| formula | functional | remark | smallest bond length between Sc of the adsorbate and Si of the surface [angstrom] | shortest bond from adsorbate Sc to surface Sc [angstrom] | smallest bond length between C of the adsorbate and Sc of the surface [angstrom] | max. Sc-C bond length (adsorbate) [angstrom] | maximum C-C bond length within the adsorbate [angstrom] |
|---|---|---|---|---|---|---|---|
| Sc(cyclo[CCHCHCHCH]) adsorbed on Sc/Si-terminated ScSi(010) (axes c < a < b) | rev-vdW-DF2 | the program warned about an electronic state | 2.66 | 3.22 | 2.33 | 2.49 | 1.44 |